DFT results

r²SCAN+rVV10 predicts that InP(100) [F-43m] with a TaRuSb(100) [F-43m] overlayer, lattice match 2 has a work of separation of 2.27 J/m², a shortest distance across of 2.34 Å and an interface dipole of -0.286 eV.
r²SCAN+rVV10 predicts that Co(100) [Fm-3m] with a BaNbO$_3$(100) [Pm-3m] overlayer has a work of separation of 2.49 J/m², a shortest distance across of 2.53 Å and a contact potential of -2.33 eV.
r²SCAN+rVV10 gives Ba$_2$MgWO$_6$(100) [Fm-3m] with an YSi$_2$(10-10) [P6/mmm] overlayer (remark: this method failed a lab check: work of separation) a work of separation of 1.42 J/m².
r²SCAN+rVV10 gives BaTiO$_3$(100) [Amm2] with a Hg$_2$GeSe$_4$(001) [I-4] overlayer a work of separation of 0.617 J/m², a shortest distance across of 2.26 Å and an interface dipole of -0.390 eV.
r²SCAN+rVV10 gives I4/mmm TiH2(101) on P4/mcc NbTe4(100) a work of separation of 0.839 J/m², a shortest distance across of 2.40 Å and a contact potential of -0.731 eV.
r²SCAN+rVV10 gives Sr$_3$P$_4$(010) [Fdd2] with an Ag(100) [Fm-3m] overlayer (remark: this method failed a lab check: work of separation) a work of separation of 0.971 J/m².
r²SCAN+rVV10 gives RbF(100) [Fm-3m] with a CdS(110) [F-43m] overlayer a work of separation of 0.337 J/m², a shortest distance across of 2.26 Å and an interface dipole of 2.17 eV.
r²SCAN+rVV10 gives P63/mmc Ti2AlC(0001) on F-43m ScPtSb(110) (remark: this method failed a lab check: work of separation) a work of separation of 3.25 J/m².